Simulation summary

* NbAuAl in P63/mmc: SevenNet-l3i5 (machine-learned potential) second-order elastic constant C44 48.38 GPa, Poisson's ratio ν_H in the Hill approximation 0.387, polycrystalline P-wave velocity 4.665 km s⁻¹, transverse elastic wave velocity in the polycrystal 2.000 km s⁻¹, Debye temperature from elastic constants 262.4 K